cubic F₆MnTi(001) surface [Fm-3m], 11.9 Å thick film by HISS -> E_vac − E_VBM 9.2 eV
cubic Ca₂FN(001) surface [Fd-3m], 9.9 Å thick film by N12 -> E_vac − E_VBM 2.6 eV
rhombohedral O₆SbSr₂Y(11-20) surface [R-3], 5.9 Å thick film by r2SCAN+D3(BJ)-ATM -> E_vac − E_VBM 5.7 eV
cubic HHoO(110) surface [F-43m], 9.2 Å thick film by HSE06 -> E_vac − E_VBM 5.2 eV
Mg2PbF6 [P-31m], (10-11) surface, 10.3 Å film by r2SCAN -> E_vac − E_VBM 7.8 eV
monoclinic In₂MnS₆Zr₂(010) surface [C2/m], 16.3 Å thick film by r2SCAN (remark: not the ground state) -> E_vac − E_VBM 5.1 eV
rhombohedral Au₄CsRb₃(10-10) surface [R-3m], 8.3 Å thick film by AM05 -> E_vac − E_VBM 3.3 eV
monoclinic Mg₃O₄Zn(010) surface [Cm], 8.2 Å thick film by LDA -> E_vac − E_VBM 5.8 eV
orthorhombic AuGaTe₂ [Ibam], 2D slab, thickness 1 layer by TASK -> E_vac − E_VBM 5.5 eV
α-O₂Pb(010) surface [Pbcn], 11.9 Å thick film by GAM -> E_vac − E_VBM 7.1 eV
Te2As2S [P-1], sheet, 1 layer by mBEEF -> E_vac − E_VBM 5.5 eV
hexagonal CsMo₃S₃(0001) surface [P6₃/m], 4.4 Å thick film by HISS+SOC -> E_vac − E_VBM 4.4 eV